We ran r2SCAN+SOC on tetragonal VPt12Pd3 (P4/mmm, #123) and found that its energy of formation is -0.16 eV/atom. When an ultrathin sheet of monoclinic WReS4 (Cm, #8) (layer number N = 1) is calculated with r²SCAN, the density of states within about 0.2 eV of the Fermi level is 0.511 states/eV per atom. When Zn on the Ag site (ZnAg) (5-fold site) in tetragonal BaAg3Sn (I4mm, #107) (1 out of 15) is calculated with r²SCAN, the substitution energy is -0.25 eV. We ran GGA-PBEsol on a (11-20)-oriented surface of trigonal Mg2Cd2S3Te (P3m1, #156) (4.2 Å slab) and found that its calculated smallest direct gap is 2.667 eV.